Simulation summary

BiSc3 (I4/mmm) was studied in DFT-r2SCAN, where its interband ε2 (3 eV) equals 13 and its interband ε2 (5 eV) equals 7.9.
Al5Mg3 (P6_3/mmc) was studied in DFT-r2SCAN, where its colour CIELAB (L*) equals 93, its colour CIELAB (a*) equals 1, its colour CIELAB (b*) equals 0.00 and its colour CIELAB (C*) equals 1.
ClGeS (Cm) was studied in r²SCAN+rVV10 shifted to the HSE06 gap, where its refractive index at long wavelengths equals 2.18, its electronic permittivity equals 4.75, its refractive index at 589 nm equals 2.30, its birefringence at long wavelengths equals 0.173, its birefringence at 589 nm equals 0.222 and its onset of direct absorption at 1 per μm equals 2.68 eV.
Within r²SCAN+U, CoLiO4P (C2/c) is found to have a distance to the next valence band of its spin of 0.18 eV.
Ca2Pd3CuSi4 (P-4m2) was studied in DFT-r2SCAN (remark: metallic, and in good metals electrons carry most of the heat), where its bulk over shear modulus equals 2.97, its longitudinal sound speed equals 5.36 km/s, its transverse sound speed equals 2.58 km/s, its mean sound speed equals 2.90 km/s, its Debye temperature equals 335 K and its minimum lattice thermal conductivity equals 0.88 W/(m K).
Ce5Sn3 (I4/mcm) was studied in DFT-r2SCAN, where its mean Bader charge (Ce) equals 1.05 e and its mean Bader charge (Sn) equals -1.75 e.
F6Rb2Re (P-3m1) was studied in DFT-r2SCAN, where its electrons per atom (filled shells, Rb 4p) equals 6.0, its band centre from the valence band top (filled shells, Rb 4p) equals -9.99 eV, its electrons per atom (filled shells, Re 5d) equals 4.4, its band centre from the valence band top (filled shells, Re 5d) equals -3.44 eV, its electrons per atom (filled shells, F 2p) equals 5.6 and its band centre from the valence band top (filled shells, F 2p) equals -4.99 eV.
Ni2PdTa (I4/mmm) was studied in DFT-r2SCAN, where its shear modulus equals 94.8 GPa, its Young's modulus equals 251 GPa, its Poisson ratio equals 0.32, its density equals 12.8 g/cm³, its hydrostatic bulk modulus equals 236 GPa and its universal anisotropy index equals 0.58.
C9H14F6N3P (P-1) was studied in r²SCAN+rVV10, where its energy above hull equals 149 meV/atom, its cohesive energy equals 4.52 eV/atom and its density equals 1.74 g/cm³.
I6Li2MnPb (R3) was studied in r²SCAN+U+rVV10, where its electron density of states mass equals 4.2 m_e, its effective density of conduction states at 300 K equals 2.2e+20 per cm³, its distance to the next conduction band of its spin equals 0.11 eV, its hole mass equals 1.9 m_e, its hole density of states mass equals 4.2 m_e and its effective density of valence states at 300 K equals 2.2e+20 per cm³.
Ba8Bi5F (I-4) was studied in r²SCAN + spin-orbit coupling, where its valence spin splitting equals 0.00 meV, its conduction spin splitting equals 0.00 meV and its conduction spin splitting coefficient α equals 0.05 eV Å.
LaSbO2Se (Cmcm) was studied in r²SCAN shifted to the HSE06 gap, where its refractive index at long wavelengths equals 2.61, its electronic permittivity equals 6.82, its refractive index at 589 nm equals 2.79, its birefringence at long wavelengths equals 0.151, its birefringence at 589 nm equals 0.191 and its Abbe number equals 12.